First-principles data

Au7Al3 (C2/m, No. 12) was studied in EAM (force field) (remark: doubtful: it relaxed to a cell whose proportions differ from the given one's by over 8%; without LO-TO splitting), where its ω_max(Γ) equals 230 cm⁻¹.
Ga2BPAs2 (Imm2, No. 44) was studied in PET-OMAD-S (machine-learned potential) (remark: without LO-TO splitting), where its ω_max(Γ) equals 612 cm⁻¹.
Within MACE-MPA-0 (machine-learned potential), InAl3PSb3 (Pmm2, No. 25) (remark: without LO-TO splitting) is found to have an ω_max(Γ) of 341 cm⁻¹.
Within MACE-MPA-0 (machine-learned potential), AuCuSO (R3m, No. 160) (remark: without LO-TO splitting) is found to have an ω_max(Γ) of 539 cm⁻¹.
Y2Ru3RhB4C2 (C222, No. 21) was studied in MACE-MPA-0 (machine-learned potential) (remark: without LO-TO splitting), where its ω_max(Γ) equals 1207 cm⁻¹.
TaW6Ti (P4/mmm) was studied in HSE06 (remark: without LO-TO splitting), where its ω_max(Γ) equals 315 cm⁻¹.
Within rev-vdW-DF2, Ga3AlSe2S2 (P3m1, No. 156) (remark: without LO-TO splitting) is found to have an ω_max(Γ) of 425 cm⁻¹.
Within EAM (force field), Ti5Pt4Au (P4/mmm) (remark: without LO-TO splitting) is found to have an ω_max(Γ) of 243 cm⁻¹.